Simulation summary

interstitial In near the a-HfO2/a-InGaZn4O7 interface, 4.4 Å into the amorphous InGaZn4O7 from interface 1, bonded to 5 O at charge +3 by HSE06 hybrid DFT (remark: one site in one model; the defect moves or rebonds away from this site) => total spin magnetisation in charge state +3 0.00 μ_B, nearest-neighbor distance of the In atom, to O, charge state +3 2.059 Å, Q(In) from IAO analysis, charge state +3 1.11 e
amorphous form of In2O3, In atom (bonded to 5 O; 3.52 Å from the defect) at an O vacancy holding one H (charge +1; as H on metal; the missing O was bonded to 4 In; nearest metals In at 2.3 Å, In at 2.4 Å, In at 2.5 Å, In at 2.6 Å and In at 3.5 Å) by HSE06 on r2SCAN geometries (remark: such values missed their lab check, which had only other elements; a learned potential made the glass) => ¹¹⁵In quadrupole coupling C_Q (eQV_zz/h) 259 MHz
hexagonal HfB2(10-10) surface in P6/mmm, #191, AlB2-type structure, 16.3 Å slab, stepped surface, 4.69 × 4.69 Å cell at 96°, one of the two faces, B atom 0.63 Å below the topmost atom by r2SCAN meta-GGA (remark: r2SCAN probably overstates the clean faces' magnetism) => Bader effective charge Q -0.62 e, d_min(B-B) 1.586 Å
SiO2/Si(001) interface, Si dangling bond (backed by three Si, a centre of the Pb family) near the interface, 0.9 Å into the Si from interface 1, total charge 0, reaction: Si• + H2 → Si-H + H by LC-ωPBE + transition-state theory with a kT/h prefactor (remark: one path at one site in one model; the released atom ends up bonded, not free; the products have a lower arrangement; the same calculation in HSE06 missed its lab check) => log10 of the reverse-reaction rate per second with zero-point vibrational energy correction, 125 °C 4.9, log10 of the reverse-reaction rate per second with zero-point vibrational energy correction, 400 °C 8.4
non-crystalline Al2O3 layer over a non-crystalline InGaZn4O7 underlayer, O atom (bonded to 2 Al at 1.79 to 1.81 Å and 1 Zn at 1.92 Å; bonded to the added Zn; 5.2 Å into the amorphous Al2O3 from the interface) at Zn on Al's site (charge -1; 5.2 Å into the amorphous Al2O3 from the interface) in a stack by HSE06 ΔSCF (remark: atoms' shifts narrowly missed their lab check; one small model of the interface) => ΔE_B(O 1s) referenced to the average line position inside the a-Al2O3 layer without the defect -0.69 eV
monoclinic ZrO2 in P21/c, Ni on Zr's site, net spin 1 μB at charge +1 and 2 μB at charge 0 by r2SCAN + one-dimensional multiphonon theory with HSE06 coupling (remark: the same atoms are lower as another defect; the spin is unsure; a lower electronic state was found; the host also self-traps holes; such values missed their lab check badly, and real capture can be far faster) => hole capture cross section by direct multiphonon emission at 300 K for the defect in charge state 0 4.3e-16 cm²
Ru(0001), with a full layer of H in fcc hollows, Ta atom (in C16H40N4Ta, which has no bond to the surface; bonded to 4 N) of reacted Ta(NtBu)(NEt2)3 (turned into C16H40N4Ta (with H from the slab, with no bond to the surface)), coverage 0.63 per nm² by r2SCAN ΔSCF on r2SCAN+rVV10 geometries (remark: not checked against measurements; other products may be lower; less sure for a transition metal in a compound) => initial-state part of the Ta 4f7/2 shift (relative to Ta bonded to 4 N in gaseous Ta(NtBu)(NEt2)3, after adding the adsorbate-free surface's work function) 2.46 eV
zinc-blende GaAs in F-43m, interstitial Pt, charge +1, spin 1/2, about C1 symmetry, nucleus: Ga with 3 As at 2.40 to 2.57 Å and 1 Pt at 2.43 Å, 3.0 Å from the atom with the most spin by HSE06 hybrid DFT => integrated spin magnetization in the atom's Voronoi volume 0.019 electrons, atomic s spin population ρ_s (PAW sphere) 0.003 electrons, p-orbital spin population in the atom's PAW sphere 0.005 electrons, d-projected spin magnetization within the atom's PAW sphere 0.001 electrons
the reaction Rh(EtCp)(chd)* + O* → Rh(cyclo[CH2CHCHCHCHCH])(EtCp)* + OH* on Rh(211) precovered with 7.9 O per nm², 1.78 nm² cell, chd: 1,3-cyclohexadiene by harmonic transition-state theory on optB88-vdW//rev-vdW-DF2 (remark: the same calculation in rev-vdW-DF2 missed its lab check on clean surfaces' barriers; the layer rearranges into a higher form than its reference, and a lower one may exist; an adsorbate's ring lies on the surface, and has nearly left its metal; the surface itself rearranges; the barrier may be too low, as DFT didn't follow the whole path; may be too fast, as any rise to the separated fragments isn't counted) => log10 of the forward reaction rate per site in s⁻¹ at unit coverages and 200 °C 8.7, log10 of the forward reaction rate per site in s⁻¹ at unit coverages and 300 °C 9.5, log10 of the forward reaction rate per site in s⁻¹ at unit coverages and 400 °C 10.0
beta-Si3N4, boron-on-silicon substitution complexed with a carbon-on-nitrogen substitution, N site with 3 Si ligands, mean bond length 1.73 Å, net spin moment 1 μB when the charge is +1 and 0 μB when it is 0 by DD-r2SCAN => donor level (1+/0) above E_v 1.86 eV, donor level (1+/0) below E_c 5.09 eV
O vacancy near the interface of amorphous Al2O3 on monolayer MoS2, a-Al2O3 side, 5.2 Å from interface 1, site with 3 Al nearest neighbors by HISS (remark: one site in one model; one charge is only metastable; not converged with the cell's size; a lower structure may be missing; the same calculation in HSE06 missed its lab check) => Fermi level at the +2/0 charge-state crossover, relative to the monolayer MoS2 VBM 3.55 eV
Mo(C6H6)2(a) → Mo(C6H6)(a) + C6H6(a) on oxygen-precovered molybdenum (110) at 4.6 O nm⁻², in-plane cell area 1.75 nm² by harmonic transition-state theory on optB88-vdW//rev-vdW-DF2 (remark: the same calculation in rev-vdW-DF2 missed its lab check on clean surfaces' barriers; the path may rise further; any barrier to entering the layer is left out; only an estimate, as no saddle converged; may be too fast, as any rise to the separated fragments isn't counted) => log10 of the reactive sticking probability at 300 °C, assuming no blocking by the layer 0.0
clean (110) surface of AlAs, reaction Mg (adatom) + Al (top layer) → Mg (top layer) + Al (adatom) (an adatom's exchange into the top layer), A = 1.36 nm² per surface cell by r2SCAN+rVV10 (remark: not checked against measurements) => reaction energy (negative = exothermic) 0.11 eV
cubic AlAs in F-43m, #216, (100) biaxial tension, equal in-plane strains, zero out-of-plane normal stress by r2SCAN meta-GGA => elastic strain energy per atom under a biaxial strain of 24% 610.3 meV atom⁻¹
cubic SrTiO3 in Pm-3m, #221, gold-on-titanium substitution by r2SCAN meta-GGA => Q_Bader(Au), q = +1 1.76 e, Q_Bader(Au), q = 0 1.52 e, Q_Bader(Au), q = -3 0.42 e
EtOH adsorbed on diamond(111), with one H on each top C atom, coverage 1.14 per nm², intact by r2SCAN+rVV10 => closest-contact distance between adsorbate O and surface H atoms not bonded to each other 2.57 Å
Ni at the Mo(110)/TaN(0001) coincidence interface with N-terminated WC-type TaN, solute on an Mo site 3.1 Å from the interface, one per 1.05 nm², 15:14 cell match, 0.4° rotation, TaN strain 1.4% and -0.7% by r2SCAN meta-GGA (remark: not checked against measurements; an idealized interface, with no sites tried inside the TaN) => segregation energy relative to a substitutional site in bulk Mo (negative = favorable segregation) -0.54 eV
reaction SiH3CH3* → CH3* + SiH3* on Ni/Si-terminated NiSi(111) precovered with 1.9 dmap per nm², 1.54 nm² cell, dmap: 1-dimethylamino-2-propoxide by RPBE//rev-vdW-DF2 (remark: the layer has a lower arrangement that the search missed; a lower path, on which other bonds change too, may exist) => E_a,rev (from separately adsorbed products) 3.74 eV, transition-state level on the energy profile, with the gas-phase reactant as zero 2.85 eV
amorphous In-Ga-Zn-O (In:Ga:Zn = 3:2:1), O atom (neighbours Ga at 1.84 Å (which has 4 O), Ga at 1.88 Å (4 O), Zn at 2.00 Å (5 O)), quenched sample no. 8, free of defects, convolved with a 1 eV broadening function, energies calibrated on the observed peak of ZnO by r2SCAN with a full core hole (remark: not checked against measurements; a learned potential made the glass) => O K-edge XAS peak cross-section (1st of 3 peaks) 1.06 Mb, absolute height of the 2nd of 3 peaks in the oxygen K-edge absorption spectrum 1.07 Mb, σ_abs at the 3rd of 3 O K-edge peaks 0.39 Mb
Si vacancy near the interface of HfO2/SiO2 on Si (110), 6.5 Å into the Si from interface 4, the lower (110) face of Si against SiO2, at a site bonded to 4 Si by TASK (remark: one site in one model; a nearby site is lower; a lower state of another sort isn't counted; the same calculation in HSE06 missed its lab check) => effective electron correlation energy, U_eff, of the defect in charge state +1 0.27 eV, effective electron correlation energy, U_eff, of the defect in charge state 0 0.75 eV, effective electron correlation energy, U_eff, of the defect in charge state -1 0.29 eV
α-cristobalite SiO2(101) surface with 4.9 single silanols/nm², etch step (*O)SiF3 + HF(g) + NH3(g) → *OH + NH3(g) + SiF4(g) (HF breaking the last Si-O back bond, with NH3 as the proton's relay), simulation cell of 1.63 nm² by RPBE//r2SCAN+rVV10 (remark: r2SCAN+rVV10 missed its lab check on barriers; a barrierless path may exist; a higher saddle may lie on the way; a lower path may exist; the saddle covers only a later part of the step; the saddle covers only part of the step) => reverse activation barrier measured from an intermediate state 0.36 eV
h-BN, silicon-on-boron substitution complexed with a missing nitrogen atom, defect charge -2, lattice constants taken from experiment by r2SCAN meta-GGA => mean QTAIM charge q(N) of 2 atoms 2.8 Å from the centre of the defect -2.24 e, net Bader charge of one nitrogen atom located 2.9 Å from the centre of the defect -2.21 e, mean QTAIM charge q(B) of 2 atoms 3.1 Å from the centre of the defect 2.20 e, mean QTAIM charge q(N) of 2 atoms 3.1 Å from the centre of the defect -2.22 e, net Bader charge of one nitrogen atom located 3.2 Å from the centre of the defect -2.21 e
anatase (TiO2), nickel-on-titanium substitution, charge +1, spin 1/2, about Cs symmetry, nucleus: Ti with 6 O at 1.81 to 2.17 Å, 2.17 Å from the atom with the most spin by PBEsol on HSE06 geometries (remark: not checked against measurements; a lower, rearranged state exists) => ⁴⁷Ti QCC 28.5 MHz
non-crystalline Al2O3 layer over a non-crystalline In3GaZn2O8 underlayer, O atom (bonded to 3 Al at 1.79 to 1.82 Å; 5.3 Å into the amorphous Al2O3 from the interface) in a stack by HSE06 ΔSCF (remark: atoms' shifts narrowly missed their lab check; one small model of the interface) => ΔE_B(O 1s) referenced to the average line position inside the a-Al2O3 layer 0.04 eV